Calculated properties

Formula & Space group & System & Method & Softest optical mode frequency at q = 0 (negative if unstable) [1/cm] \\
\hline
wurtzite CuI & - & - & DFT (PBE) & 38.54 \\
Fe₃Co₂Ni & No. 123 & - & DFT-LDA & 147.1 \\
ordered MoS₀.₅Se₁.₅ & - & two-dimensional (2D) nanosheet, +1.5% in-plane biaxial strain & CHGNet 0.3.0 (machine-learned potential) & 98.89 \\
matlockite PbFCl & - & under biaxial strain of -1.5% in the (001) plane & DFT (PBEsol) & 45.63 \\
ordered CsCl₀.₅Br₀.₅ & No. 123 & - & PBE+D3(BJ) & 37.25 \\
ordered Cd₀.₅Zn₀.₅Te & No. 160 & under biaxial strain of +2% in the (0001) plane & DFT (PBE) & 35.18 \\
ordered W₀.₅Mo₀.₅Se₂ & - & two-dimensional (2D) nanosheet & MACE-MPA-0 (machine-learned potential) & 103.7 \\
AgGaO₂ & No. 156 & - & MACE-MPA-0 (machine-learned potential) & 13.70 \\
Sn2GeSe6 & P-31m & +2.4% biaxial strain in the (0001) plane & rev-vdW-DF2 & 50.00 \\
AlScO₃ & No. 221 & - & MACE-MPA-0 (machine-learned potential) & -249.2 \\
Al₂NP & No. 187 & - & rev-vdW-DF2 & -269.6 \\
ordered Sn₀.₅Si₀.₅O₂ & No. 65 & under biaxial strain of +0.5% in the (010) plane & DFT (PBEsol) & 144.0 \\